DFT results

When Mn4Fe2Pb3Ge3 (space group Pmma) (2 + 2 superlattice) is calculated with DFT (PBEsol), the mean separation ⟨d⟩ between lead and its 6 closest neighbors is 2.663 Å.